Computed values

When ZnLiSb (space group P4/nmm) is calculated with PET-OMAD-S (machine-learned potential), the ΔHf is -0.32 eV atom⁻¹.
We ran PET-OMAD-S (machine-learned potential) on VTaN₂ (space group P6̄m2) and found that its V/N is 9.6 Å^3/atom.
We ran DFT (PBE) on Hf4Al2CN (space group P-3m1) (-1.6% biaxial strain in the (0001) plane) and found that its density of states within about 0.2 eV of the Fermi energy is 0.347 states/eV per atom, its strain energy is 7.273 meV/atom and its average of the two in-plane principal stresses (tension taken as positive) is -4.624 GPa.
We ran SevenNet-l3i5 (machine-learned potential) on Fe₅Pd (space group P6̄m2) and found that its modulus of rigidity (Hill average) is 50.82 GPa, its VRH-averaged elastic modulus E is 138.2 GPa, its C11 is 220.2 GPa, its C12 is 143.3 GPa, its C13 is 110.2 GPa and its C33 is 312.6 GPa.